DFT results

## Ga-doped Ge (10^20 cm⁻³) grown at 700 °C
VASP (PBEsol) results
log10 of the p-type carrier density in 1/cm³: 20.00
E<sub>A</sub> − E<sub>V</sub>: 0.00790 eV
dopant chemical potential relative to saturation: -0.580 eV

## GaAs, doped with 10^18.1 cm⁻³ Mg, grown at 800 °C with anion share 0.4 and 10^−4 bar of hydrogen, annealed at 600 °C
Our DFT code (r2SCAN) results
log10 of the p-type carrier density in 1/cm³: 18.07
dopant chemical potential relative to saturation: -0.508 eV

## Ga-doped Si (10^17.3 cm⁻³) grown at 800 °C
VASP (PBEsol) results
log10 of the p-type carrier density in 1/cm³: 17.27

## germanium-doped GaSb containing 40 mol% AlSb, with a dopant concentration of 10^19.33 cm⁻³, after growth in 10^−3 bar of hydrogen at 700 °C and anion share 0 followed by annealing at 350 °C
VASP (PBEsol with hybrid band edges) results
log10 of the p-type carrier density in 1/cm³: 19.32
E<sub>A</sub> − E<sub>V</sub>: 0.0187 eV
log₁₀(compensating charge density/cm⁻³): 17.31
dopant chemical potential relative to saturation: -0.307 eV

## MoSe2, doped with 10^20.7 cm⁻³ Nb, grown at 1100 °C with anion share 0.7 and 10^−3.5 bar of hydrogen, annealed at 425 °C
VASP (PBEsol) results
log10 of the p-type carrier density in 1/cm³: 20.70
E<sub>A</sub> − E<sub>V</sub>: 0.0840 eV
log10 of the solid solubility limit in atoms/cm³: 21.17
dopant chemical potential relative to saturation: -0.343 eV

## GaSe, doped with 10^19 cm⁻³ Be, grown at 650 °C with anion share 1
VASP (PBEsol) results
log10 of the p-type carrier density in 1/cm³: 18.38
log₁₀(compensating charge density/cm⁻³): 15.95
log10 of the solid solubility limit in atoms/cm³: 17.42
dopant chemical potential relative to saturation: 0.402 eV

## Mg-doped InP (10^18.3 cm⁻³) grown at 1000 °C with an anion share of 0.6
Our DFT code (r2SCAN) results
log10 of the p-type carrier density in 1/cm³: 18.21
E<sub>A</sub> − E<sub>V</sub>: 0.0331 eV
log10 of the solid solubility limit in atoms/cm³: 19.92
dopant chemical potential relative to saturation: -0.634 eV

## B-doped Si (10^19.9 cm⁻³) grown at 1200 °C
VASP (PBEsol with hybrid band edges) results
log10 of the p-type carrier density in 1/cm³: 19.90
E<sub>A</sub> − E<sub>V</sub>: 0.0274 eV
dopant chemical potential relative to saturation: -0.0294 eV

## GaSb, doped with 10^19.6 cm⁻³ Zn, grown at 700 °C with anion share 0.4
HSE (33% exact exchange) defect energies in mass action results
log10 of the p-type carrier density in 1/cm³: 19.60
log₁₀(compensating charge density/cm⁻³): 14.02
log10 of the solid solubility limit in atoms/cm³: 20.44
dopant chemical potential relative to saturation: -0.461 eV

## Ge with 35% Si, doped with 10^19.5 cm⁻³ In and 10^20 cm⁻³ Sn, grown at 550 °C with 10^0 bar of hydrogen
VASP (PBEsol with hybrid band edges) results
log10 of the p-type carrier density in 1/cm³: 19.50
E<sub>A</sub> − E<sub>V</sub>: 0.0444 eV
log₁₀(compensating charge density/cm⁻³): 12.87
dopant chemical potential relative to saturation: 0.655 eV

## InSe grown at 650 °C with anion share 0.72, incorporating 20% GaSe and 10^17.6 cadmium atoms per cm³
VASP (PBEsol with hybrid band edges) results
remark: an upper limit
log10 of the p-type carrier density in 1/cm³: 0.0000

## Be-doped BP (10^20.37 cm⁻³) grown at 1100 °C with an anion share of 1
VASP (PBEsol) results
log10 of the p-type carrier density in 1/cm³: 20.37
E<sub>A</sub> − E<sub>V</sub>: 0.0710 eV
dopant chemical potential relative to saturation: 0.777 eV

## Ta-doped MoS<sub>2</sub> (10^20 cm⁻³) grown at 675 °C with an anion share of 1
VASP (PBEsol with hybrid band edges) results
log10 of the p-type carrier density in 1/cm³: 18.80
E<sub>A</sub> − E<sub>V</sub>: 0.190 eV
log10 of the solid solubility limit in atoms/cm³: 20.03
dopant chemical potential relative to saturation: -0.0111 eV

## Li-doped SnSe (10^20.3 cm⁻³) grown at 400 °C with an anion share of 1
Our DFT code (r2SCAN) results
log10 of the p-type carrier density in 1/cm³: 20.30
E<sub>A</sub> − E<sub>V</sub>: 0.000865 eV
log₁₀(compensating charge density/cm⁻³): 14.95
log10 of the solid solubility limit in atoms/cm³: 19.83
dopant chemical potential relative to saturation: 0.154 eV

## Li-doped CdTe (10^19.7 cm⁻³) grown at 1000 °C with an anion share of 0.9
VASP (PBEsol) results
log10 of the p-type carrier density in 1/cm³: 19.60
E<sub>A</sub> − E<sub>V</sub>: 0.0498 eV
log₁₀(compensating charge density/cm⁻³): 18.66
log10 of the solid solubility limit in atoms/cm³: 21.42
dopant chemical potential relative to saturation: -0.374 eV

## Al-doped 4H-SiC (N_Al = 10^19.9 cm⁻³, T<sub>growth</sub> = 1600 °C, anion share = 1)
VASP (PBEsol) results
log10 of the p-type carrier density in 1/cm³: 19.25
E<sub>A</sub> − E<sub>V</sub>: 0.160 eV
dopant chemical potential relative to saturation: -0.181 eV